1. Rh7Cd [Fm-3m], on the lattice of Rh7In: hybrid DFT (HSE06) (remark: doubtful: the k-mesh, or the interpolation on it, may be too coarse) N(E) within ~0.2 eV of E_F 0.695 states/eV per atom